Zn₂NCl [No. 4] by r²SCAN → formation energy -0.65 eV per atom
TlAsO₃ [No. 162] by HSE06 → formation energy -1.16 eV per atom
Hg2CdCl4 [C2/m] by HSE06+D3 → formation energy -0.91 eV per atom
Ti₅MoCuGe [No. 25] by PBEsol → formation energy -0.27 eV per atom
SrIn₂ [No. 194] by r2SCAN+rVV10 → formation energy -0.63 eV per atom
ordered Ge₀.₅Si₀.₅O₂ [No. 113] by r²SCAN → formation energy -2.35 eV per atom
Th₂(CN₂)N₂ [No. 71] by r²SCAN → formation energy -1.40 eV per atom
Pb2ZnMoO6 [R3m] by r²SCAN → formation energy -1.68 eV per atom
NaPdH [No. 63] by r²SCAN → formation energy -0.21 eV per atom
Mg₆COF₆ [No. 225] by r²SCAN → formation energy -2.72 eV per atom
InTiNbN₄ [No. 46] by PBEsol → formation energy -0.85 eV per atom
Rb₂Se₃ [No. 36] by r²SCAN → formation energy -0.96 eV per atom